Calculated properties

Q: What does PBEsol give for a Zn interstitial defect (Zn_i) in rutile GeO2 (P42/mnm) (in the most stable geometry along its diffusion pathway) (remark: not checked against measurements)?
A: The Ω_rel for q = +2 with EF at the valence-band maximum is 17.0 Å^3 and the Ω_rel for q = +2 with EF at the conduction-band minimum is 33.5 Å^3.